| formula | space group | system | method | remark | result |
|---|---|---|---|---|---|
| α-quartz silica | - | As substitutional on Si adjacent to a Mg substitutional on Si (As_Si–Mg_Si), charge 0, spin 1/2, about C1 symmetry, nucleus: O with 2 Si at 1.61 to 1.63 Å, 5.03 Å from the atom with the most spin | hybrid DFT (HSE06) | HSE06, which gave the structure, may spread the hole too far | isotropic hyperfine interaction with the oxygen-17 nucleus -4.02 MHz; axial component of the ¹⁷O hyperfine tensor, (A∥ − A_iso)/2 -4.35 MHz; CQ(¹⁷O) -5.30 MHz; electric field gradient asymmetry parameter 0.10; Voronoi atomic spin population ρ 0.023 electrons; integrated s spin density inside the atomic PAW sphere 0.001 electrons |
| theta-aluminum oxide | - | aluminum–oxygen divacancy (V_Al–V_O), charge -2, spin 1/2, on the Al site with 4 O at a mean 1.77 Å and the O site with 3 Al at a mean 1.83 Å, about Cs symmetry, nucleus: O with 4 Al at 1.80 to 2.06 Å, 1.93 Å from the atom with the most spin, mean of 2 alike | r2SCAN on HSE06 geometries | in a test radical the isotropic part was over 25% off the all-electron value | isotropic hyperfine interaction with the oxygen-17 nucleus -36.5 MHz; axial component of the ¹⁷O hyperfine tensor, (A∥ − A_iso)/2 -4.52 MHz |
| monoclinic hafnia | - | N substitutional on O (N_O), charge 0, spin 1/2, on the O site with 3 Hf at a mean 2.08 Å, about C1 symmetry, nucleus: O with 3 Hf at 2.03 to 2.15 Å, 2.78 Å from the atom with the most spin | DD-PBE0 on HSE06 geometries | this charge is never the stable one | isotropic hyperfine interaction with the oxygen-17 nucleus -11.5 MHz; axial component of the ¹⁷O hyperfine tensor, (A∥ − A_iso)/2 -5.58 MHz; CQ(¹⁷O) 0.91 MHz; Voronoi atomic spin population ρ 0.033 electrons |
| ZnO (zinc oxide) | - | Ru substitutional on Zn (Ru_Zn), charge +3, spin 1/2, about Cs symmetry, nucleus: O with 4 Zn at 1.93 to 1.99 Å, 3.95 Å from the atom with the most spin, mean of 2 alike | PBEsol on HSE06 geometries | - | isotropic hyperfine interaction with the oxygen-17 nucleus -3.99 MHz; axial component of the ¹⁷O hyperfine tensor, (A∥ − A_iso)/2 -1.94 MHz; CQ(¹⁷O) 0.43 MHz; Voronoi atomic spin population ρ 0.011 electrons |
| InGaZnO4 | P2/m | Cr on Ga's site, Ga and Zn ordered in rows, charge +1, spin 1, about Cs symmetry, nucleus: O with 1 Cr at 1.90 Å and 3 In at 2.23 to 2.27 Å, 1.9 Å from the atom with the most spin | PBEsol on HSE06 geometries | - | isotropic hyperfine interaction with the oxygen-17 nucleus 2.16 MHz; axial component of the ¹⁷O hyperfine tensor, (A∥ − A_iso)/2 2.03 MHz; CQ(¹⁷O) -1.67 MHz; Voronoi atomic spin population ρ 0.033 electrons |